Within r2SCAN, interstitial Ti in amorphous Hf41Si11N48 (initially placed in the largest voids and relaxed, averaged over sites) (remark: a learned potential made the glass) is found to have a Bader charge of Ti (at rest) of 1.48 e, a Bader volume of Ti (at rest) of 10.4 Å³, a magnetic moment of Ti (at rest) of 0.2 μB and a distance from Ti to its nearest atom (at rest) of 2.00 Å. A Ti atom (in HI2OTi; bonded to O and 2 I, and to 2 O of the surface) of the adsorbed product of the step O-TiI3* + H2O → O-TiI2(OH)* + HI (earlier: TiI4 binds at O-H and loses I as HI) on hydroxylated anatase TiO2(001) surface (4.7 terminal OH/nm²) (adsorbed at a surface density of 0.78 × 10¹⁴ per cm²) was studied in r²SCAN on r²SCAN+rVV10 geometries (remark: the real surface's full reconstruction is left out; the product may have lower forms), where its Bader charge of Ti (ground state) equals 2.08 e, its Bader charge of Ti (with the core hole, counting its charge) equals 1.79 e and its adsorbate's gain of Bader electrons with the core hole (which overstates the charge transfer) equals 0.52. A Ti atom (in Cl3Ti; bonded to 3 Cl, and to O and F of the surface) of reacted TiCl4 (split into Cl3Ti (on F, O and Zn) and Cl (on Zn)) on wurtzite ZnO(10-10) fluorinated to 11.9 F/nm² (adsorbed at a surface density of 0.75 × 10¹⁴ per cm²) was studied in r²SCAN on r²SCAN+rVV10 geometries (remark: the surface is metastable, as it has a lower form; other products may be lower; less sure, as electrons probably drifted into a level that the hole pulls down), where its Bader charge of Ti (with the core hole, counting its charge) equals 1.89 e and its adsorbate's gain of Bader electrons with the core hole (which overstates the charge transfer) equals 0.65. A Ti atom (bonded to 5 N at 2.04 to 2.33 Å, 1 O at 2.12 Å and 1 Cl at 2.48 Å; bonded to the added Cl; in the electrode's outer plane) at interstitial Cl (2.3 Å into the monoclinic ZrO2(010) from the electrode's outer plane) in a stack of monoclinic ZrO2(010) between TiN(001) electrodes with 5.5 more O per nm² was studied in r2SCAN (remark: one small model of the interface), where its Bader charge of Ti (ground state) equals 2.03 e. Within r²SCAN on r²SCAN+rVV10 geometries, a surface Ti atom (bonded to H and 8 Si, and to C and Al of the adsorbate; level with the adsorbate-free surface's top heavy atom) beside reacted AlHMe2 (split into C2H6Al (on Si and Ti) and H (on Si and Ti)) on bare (001) surface of C54-TiSi2 (adsorbed at a surface density of 0.64 × 10¹⁴ per cm²) (remark: the thin slab distorts; the surface is metastable, as it has a lower form; other products may be lower) is found to have a Bader charge of Ti (ground state) of 1.26 e and a Bader charge of Ti (with the core hole, counting its charge) of 0.86 e.